{"formula": "Si3GeSn2", "sg": "No. 156", "xc": "PET-OMat-S (machine-learned potential)", "remark": "without LO-TO splitting", "maximum zone-center phonon frequency (no LO-TO splitting) [cm-1]": 443}
{"formula": "Ta2CoAl3", "sg": "R-3m", "case": "+1% uniaxial strain along [11-20]", "xc": "EAM (force field)", "remark": "doubtful: it relaxed to a cell whose proportions differ from the given one's by over 8%", "V/N [A^3/atom]": 16.0}